First-principles data

Compound; Space group; Method; Result
Sr3TiMo2O9; C2; r2SCAN+U and PBEsol+U; "single-crystal elastic constant C11 307 GPa; single-crystal elastic constant C12 112 GPa; single-crystal elastic constant C13 129 GPa; single-crystal elastic constant C22 294 GPa; single-crystal elastic constant C23 127 GPa; single-crystal elastic constant C33 289 GPa"
AgMnInTe3; Cm; r2SCAN+rVV10 and PBEsol+U; "single-crystal elastic constant C11 65.5 GPa; single-crystal elastic constant C12 30.1 GPa; single-crystal elastic constant C13 33.6 GPa; single-crystal elastic constant C22 62.8 GPa; single-crystal elastic constant C23 36.6 GPa; single-crystal elastic constant C33 61.1 GPa"
LiIO3; Pna21; DFT (r2SCAN); "single-crystal elastic constant C11 98.6 GPa; single-crystal elastic constant C12 31.6 GPa; single-crystal elastic constant C13 13.1 GPa; single-crystal elastic constant C22 69.0 GPa; single-crystal elastic constant C23 16.5 GPa; single-crystal elastic constant C33 48.0 GPa"
CuSc5S8; F-43m; DFT (r2SCAN); "single-crystal elastic constant C11 107 GPa; single-crystal elastic constant C12 66.5 GPa; single-crystal elastic constant C44 34.9 GPa"
MoO3; Pna21; DFT (r2SCAN); "single-crystal elastic constant C44 58.5 GPa; single-crystal elastic constant C55 41.1 GPa; single-crystal elastic constant C66 28.2 GPa"
Ag2In2SeS3; C2; r2SCAN+rVV10 and r2SCAN; single-crystal elastic constant C46 -2.5 GPa
BiGaTeO6; P312; DFT (r2SCAN); "single-crystal elastic constant C11 280 GPa; single-crystal elastic constant C12 131 GPa; single-crystal elastic constant C13 98.8 GPa; single-crystal elastic constant C33 187 GPa; single-crystal elastic constant C44 74.6 GPa; single-crystal elastic constant C15 27.8 GPa"
LiFe(SeO3)2; I-42d; r2SCAN+U and HSE06; "single-crystal elastic constant C11 116 GPa; single-crystal elastic constant C12 20.9 GPa; single-crystal elastic constant C13 17.2 GPa; single-crystal elastic constant C33 76.2 GPa; single-crystal elastic constant C44 23.1 GPa; single-crystal elastic constant C66 10.2 GPa"